DFT results

Q: What does PBE give for Li2InFeSe4 (space group F222)?
A: The magnetization M is 0.00 μ_B/atom.

Q: What does PBE give for LiMgP (space group P4/nmm)?
A: The min. optical phonon freq. at Γ (imag. as negative) is -107.1 cm⁻¹.

Q: What does PBE+D3(BJ) give for NbW3Se8 (space group Imm2) (+2% (010) biaxial strain)?
A: The cell parameter a is 3.384 Å, the length of lattice vector b is 25.14 Å, the unit-cell edge length c is 5.860 Å, the crystal density is 8.502 g/cm3, the mean nearest-neighbour (NN) spacing is 2.554 Å and the minimum first-shell distance around Se is 2.542 Å.

Q: What does PBE give for a two-dimensional (2D) nanosheet of GeSSe (in the unit cell of PtSSe)?
A: The mean nearest-neighbour (NN) spacing is 2.502 Å, the thickness between the outermost atoms is 2.998 Å and the ⟨d_NN⟩ (Ge site, 6-fold coordination) is 2.547 Å.